Simulation summary

- an adatom of Re on free-standing monolayer 2H-MoS2: HSE (remark: the same atoms are lower as another defect; such sites, shapes and spins missed their lab check) height of the Re atom above the sheet's outer atomic plane (charge +1) 1.91 Å, Bader charge of the Re atom (charge +1) 0.71 e, net spin moment (charge 0) 1 μB, distance from the Re atom to its nearest neighbour, S (charge 0) 2.26 Å, Bader charge of the Re atom (charge 0) 0.60 e, net spin moment (charge -1) 0.0 μB